Simulation summary

Formula; Symmetry; System; Theory; Atomic volume [Å³/atom]
YScAl2N4; C2/m; -; PBEsol; 10.6
ordered Mg0.5Zn0.5O; Cmmm; pressure: 1.5 GPa; LDA; 11.9
ScAl2N3; I-4m2; at 10 GPa; r2SCAN; 11.1
Sc3La2P4As; Imm2; (010) biaxial strain, ε = +1.6%; PBEsol; 22.5